Computed values

At the r²SCAN level, Pr3IrTe2 in C2/m shows a volume per atom of 31.3 Å³ per atom.
At the r²SCAN level, monoclinic Ge8 Pt7 Sc16 in Pm, No. 6 shows a volume per atom of 19.6 Å³ per atom.